First-principles data

- cubic Th2FeSb2 (space group Pn-3m, No. 224): r²SCAN calculated band gap 0.0 eV
- lime (CaO): GW (G₀W₀@r2SCAN) calculated band gap 6.5 eV [observed: band gap = 6.9 eV (direct, from optical data)]
- rhombohedral NaLiBi2O6 (space group R3, No. 146): HSE calculated band gap 1.6 eV
- rhombohedral RaPdI6 (space group R-3, No. 148): HSE calculated band gap 0.7 eV
- InAl3P4 (space group P-43m): HSEsol calculated band gap 2.3 eV
- orthorhombic GdNi3IrB (space group Cmm2, No. 35): r²SCAN calculated band gap 0.0 eV
- Ba4NI5 (space group I222): HSE calculated band gap 3.1 eV
- FePO4 (space group C2): r²SCAN calculated band gap 2.4 eV
- Cs3RbTe2 (space group Pmc21): HSE calculated band gap 2.6 eV
- orthorhombic Mg2PtO4 (space group Cmmm, No. 65): DD-r2SCANH with spin-orbit coupling calculated band gap 4.7 eV
- cubic K2Ge2O3 (space group I213, No. 199), start: HSE06: GW (G₀W₀@HSE06) calculated band gap 3.7 eV
- tetragonal LiTlSe2 (space group I-42d, No. 122): HSE calculated band gap 1.6 eV